Simulation summary

crystal & space group & system & experimental value & theory & result \\
\hline
Al3In3S8Si & P222, No. 16 & non-spin-polarized & - & r2SCAN+rVV10 & density 3.36 g/cm³; cohesive energy 4.17 eV/atom \\
Mg3SeSi & R-3m, No. 166 & - & - & r2SCAN+rVV10 & density 2.64 g/cm³; energy above competing phases 55 meV/atom; cohesive energy 3.25 eV/atom \\
As15BeIn15Se & Cm, No. 8 & - & - & HSEsol & density 5.61 g/cm³; energy above competing phases 125 meV/atom \\
B8Hf5Tl2 & P-6m2, No. 187 & - & - & r2SCAN & density 12.18 g/cm³; cohesive energy 6.52 eV/atom; states at Fermi level 0.309 per eV per atom \\
NiCr2O7 & Pa-3 & - & - & r2SCAN+U & density 2.96 g/cm³; energy above competing phases 31 meV/atom \\
Ba3Be2Si2 & R-3m, No. 166 & - & - & rev-vdW-DF2 & density 4.00 g/cm³; energy above competing phases 110 meV/atom; states at Fermi level 0.57 per eV per atom \\
Al2MgN4Si & Pc, No. 7 & - & - & r2SCAN+rVV10 & density 3.22 g/cm³; energy above competing phases 27 meV/atom; cohesive energy 5.69 eV/atom \\
copper(I) perrhenate (CuReO4) & I4_1/a, No. 88 & - & CuReO4 (phase not stated): density 5.7 g/cm³ & r2SCAN+U+rVV10 & density 6.73 g/cm³; energy above competing phases 56 meV/atom \\
CaCu2O4 & I4_1/a, No. 88 & - & - & r2SCAN & density 5.02 g/cm³; energy above competing phases -76 meV/atom; cohesive energy 4.54 eV/atom \\
Ge7HfSe7Y13 & C2, No. 5 & - & - & HSE06 & density 5.84 g/cm³; energy above competing phases 20 meV/atom \\
GaPd2Sn3 & Pcca, No. 54 & - & - & r2SCAN & density 8.65 g/cm³; energy above competing phases 45 meV/atom; cohesive energy 3.81 eV/atom; states at Fermi level 0.28 per eV per atom \\
Ni3RhTe2 & P4mm, No. 99 & - & - & r2SCAN & density 9.61 g/cm³; energy above competing phases 222 meV/atom; cohesive energy 4.01 eV/atom; states at Fermi level 0.91 per eV per atom \\
NiZnAs & F-43m & - & - & r2SCAN+rVV10 & density 7.56 g/cm³; energy above competing phases 3 meV/atom; cohesive energy 3.48 eV/atom; states at Fermi level 0.44 per eV per atom \\
LuO9Ta3 & Pmc2_1, No. 26 & - & - & r2SCAN & density 8.52 g/cm³; energy above competing phases 18 meV/atom; cohesive energy 7.41 eV/atom \\
Ca3N6Si2Sr2 & C2/m, No. 12 & - & - & r2SCAN & density 3.68 g/cm³; energy above competing phases 32 meV/atom; cohesive energy 4.96 eV/atom \\
Ca2MgO3 & P-3m1, No. 164 & - & - & r2SCAN & density 3.45 g/cm³; energy above competing phases 80 meV/atom; cohesive energy 5.46 eV/atom \\